Simulation summary

LiNbO3-type ZnTiO3 in R3c, #161; MACE-MPA-0 (machine-learned potential); formation energy: -2.51 eV/atom [measured: ZnTiO3 (R-3): formation enthalpy = -309.1 kcal/mol, or -2.681 eV/atom (298 K)]
Cd3ZnSe4 in Cm, +2% biaxial strain in the (010) plane; GLLB-SC; computed bandgap energy: 1.33 eV
hexagonal Ge2Bi2Te5 in P-3m1, -1.5% biaxial strain in the (0001) plane; HSE06@PBE; computed bandgap energy: 0.92 eV
monoclinic Cd2HfSiN4 in Pc, #7; GGA-PBE; cell volume per atom: 14.0 A^3/atom
rhombohedral CdGa2O4 in R3m, #160, +1.5% [1-100]/[0001] shear strain; GGA-PBEsol; me*: 0.21 m_0
tetragonal ordered GaP0.4As0.4Sb0.2 in I-4m2, #119; GFN1-xTB (tight binding); lowest zone-centre optic mode frequency (negative when imaginary): 35.62 cm^-1
tetragonal ZrSi5N8 in I-4, #82; GFN1-xTB (tight binding) (remark: without LO-TO splitting); highest Γ-point phonon frequency: 839 cm^-1
cubic MnZn in Pm-3m, #221, biaxially strained by -1% in the (110) plane; r²SCAN; total magnetic moment per atom: 1.90 μB per atom
monoclinic ordered TiSe1.25Te0.75 in Pm, #6; r2SCAN+D3(BJ); crystal density: 5.487 g/cc; mean distance to the closest neighbouring atom: 2.615 angstrom; a-axis length: 6.198 angstrom; cell length b: 3.576 angstrom; lattice constant c: 13.24 angstrom; lattice angle β of the conventional cell: 91.52 °
V2C in Fd-3m; DFT-LDA; formation energy: -0.42 eV/atom [measured: V2C (phase not stated): formation enthalpy = -147.4 kJ/mol]
trigonal CsAg3O2 in P-3m1, #164; MACE-MPA-0 (machine-learned potential) (remark: without LO-TO splitting); highest Γ-point phonon frequency: 491 cm^-1
fcc Cu; GGA-PBEsol (remark: doubtful); bulk elastic modulus: 176 GPa [measured: bulk modulus = 137 GPa (fcc)]
VSn2PtS8, sheet; DFT-LDA; electronic density of states near the Fermi level (within about 0.2 eV): 0.299 states/eV per atom; electron spin polarization in an energy window around EF: 90.65 %; largest atomic spin magnetic moment: 0.847 μB
Ti2SiGe in C2/m, -2.4% biaxial strain in the (010) plane; GGA-PBEsol; a-axis length: 4.260 angstrom; cell length b: 3.728 angstrom; lattice constant c: 7.342 angstrom; crystal density: 5.616 g/cc; mean distance to the closest neighbouring atom: 2.593 angstrom; minimum first-shell distance around Ge: 2.663 angstrom
HfSeS in P-3m1, +3% biaxial strain in the (0001) plane, other dimensions held; r2SCAN+rVV10; lowest zone-centre optic mode frequency (negative when imaginary): 13.56 cm^-1
tetragonal AgZn in P4/mmm, #123; GGA-PBE; electronic density of states near the Fermi level (within about 0.2 eV): 0.251 states/eV per atom; average electron speed at the Fermi level: 14.33 10⁵ m/s